First-principles data

ordered Ga0.25Al0.75 (space group Pm-3m, No. 221); revTPSS; density: 3.85 g/cm³; states at Fermi level: 0.44 per eV per atom
Sc2LiO3 (space group Cmmm, No. 65); r²SCAN; density: 3.94 g/cm³; energy above competing phases: 26 meV/atom; cohesive energy: 6.24 eV/atom; states at Fermi level: 0.21 per eV per atom
WTiBiO6 (space group R3, No. 146); r²SCAN; density: 7.65 g/cm³; energy above competing phases: 164 meV/atom; cohesive energy: 5.80 eV/atom; states at Fermi level: 0.30 per eV per atom
Na2S3 (space group C2/c, No. 15); r2SCAN+rVV10; density: 2.24 g/cm³; energy above competing phases: 3 meV/atom; cohesive energy: 3.13 eV/atom
GeVO4 (space group I41md, No. 109); r2SCAN+U; density: 5.43 g/cm³; energy above competing phases: -1 meV/atom
Pt5SbSe3 (space group P-1, No. 2); r²SCAN; density: 12.67 g/cm³; cohesive energy: 4.65 eV/atom; states at Fermi level: 0.295 per eV per atom
CoTlAsO4 (space group P21, No. 4); r2SCAN+U; density: 5.89 g/cm³; energy above competing phases: -9 meV/atom
LiY2MgSn2Bi2 (space group P-4m2); r2SCAN+rVV10; density: 6.97 g/cm³; energy above competing phases: 56 meV/atom; cohesive energy: 3.70 eV/atom; states at Fermi level: 0.20 per eV per atom
NaSiB6 (space group Cmce, No. 64); r2SCAN+rVV10; density: 2.59 g/cm³; cohesive energy: 5.57 eV/atom
NF3 (space group I23, No. 197); r2SCAN+rVV10; density: 1.80 g/cm³; energy above competing phases: 22 meV/atom; cohesive energy: 2.42 eV/atom
PdF2-type NiF2; r²SCAN; density: 5.33 g/cm³; energy above competing phases: 42 meV/atom; cohesive energy: 4.35 eV/atom; vs experiment: NiF2 (P42/mnm): density = 4.72 g/cm³ (pycnometry in benzene), cohesive energy = 4.26 eV per atom (heats of formation)
NbC (space group P63/mmc, No. 194); r²SCAN; density: 7.62 g/cm³; energy above competing phases: 70 meV/atom; cohesive energy: 7.59 eV/atom; states at Fermi level: 0.35 per eV per atom; vs experiment: NbC (B1, Fm-3m): cohesive energy = 1570 kJ/mol; NbC (Fm-3m): density = 7.6 g/cm³ (given as specific gravity)
SnAlBeP3 (space group Imm2, No. 44); r²SCAN; density: 3.37 g/cm³; energy above competing phases: 63 meV/atom; cohesive energy: 3.85 eV/atom
IrTe2 (space group C2/m); vdW-DF-cx; density: 10.34 g/cm³; energy above competing phases: 15 meV/atom; states at Fermi level: 0.32 per eV per atom; vs experiment: IrTe2 (P-3m1): density = 10.3 g/cm³ (X-ray density)
BaZn2Ga2 (space group I4/mmm); GGA-PBEsol; density: 6.39 g/cm³; energy above competing phases: 12 meV/atom; states at Fermi level: 0.43 per eV per atom
Ba3P2O8 (space group R-3m, No. 166); r²SCAN; density: 5.22 g/cm³; energy above competing phases: -144 meV/atom; cohesive energy: 5.89 eV/atom; vs experiment: density = 5.25 g/cm³
Rb2ScH2P2O6Cl (space group P-3m1, No. 164); r²SCAN; density: 2.84 g/cm³; energy above competing phases: 25 meV/atom; cohesive energy: 4.82 eV/atom
MnLaTe4 (space group P4/nmm, No. 129); r2SCAN+rVV10; density: 6.01 g/cm³; energy above competing phases: 11 meV/atom; cohesive energy: 3.97 eV/atom; states at Fermi level: 0.12 per eV per atom
BiAl2As (space group I-42d, No. 122); r²SCAN; density: 5.18 g/cm³; energy above competing phases: 35 meV/atom; cohesive energy: 3.37 eV/atom
W3Zn2O8 (space group P213, No. 198); r2SCAN+U; density: 8.81 g/cm³; energy above competing phases: 117 meV/atom
Nb2PbO6 (space group R3m, No. 160); r²SCAN; density: 6.38 g/cm³; energy above competing phases: 65 meV/atom; cohesive energy: 6.16 eV/atom; vs experiment: Nb2PbO6 (phase not stated): density = 6.6 g/cm³ (298 K)
SrGa2Ge2As2 (space group R-3m); r2SCAN+rVV10; density: 5.24 g/cm³; energy above competing phases: 3 meV/atom; cohesive energy: 3.74 eV/atom
GaGe2SbTe6 (space group P1); r2SCAN+rVV10; density: 5.46 g/cm³; energy above competing phases: 86 meV/atom; cohesive energy: 2.98 eV/atom
NbSI3 (space group Pna21, No. 33); r2SCAN+D4; density: 4.20 g/cm³; energy above competing phases: 122 meV/atom